PBEsol on HSE06 geometries gives the La–Ta complex (La_{Hf}–Ta_{Hf}) in monoclinic hafnium dioxide [P2_1/c, #14] (charge -1, spin 1/2, about C1 symmetry, nucleus: Ta with 7 O at 1.98 to 2.25 Å, part of the defect and with the most spin) (remark: transition-metal guests' couplings missed their lab check; much of the isotropic part may be the PAW potential's error; the PAW potential made test molecules' isotropic parts too large; the orbital term is left out, and may be large; the isotropic part lacks core polarization) a ¹⁸¹Ta isotropic hyperfine constant a of -266 MHz.